Calculated properties

Within r2SCAN+rVV10, La₃SrRb₃Se₇ [R3m] is found to have a first-step mass loss due to Se release of 18.0 %. CsKSe [P63/mmc] was studied in r2SCAN+rVV10, where its first-step mass loss due to Se release equals 31.5 %. Within r2SCAN+rVV10, ThLa₂BaSe₆ [Pmc2₁] is found to have a first-step mass loss due to Se release of 7.0 %. Within r2SCAN meta-GGA, CaGe₃Se₄ [Pm] is found to have a first-step mass loss due to Se release of 41.3 %. ScCuSe₂ [P3m1] was studied in r2SCAN+rVV10, where its first-step mass loss due to Se release equals 14.8 %. InCsSe₂ [I4/mcm] was studied in r2SCAN+rVV10, where its first-step mass loss due to Se release equals 9.7 %.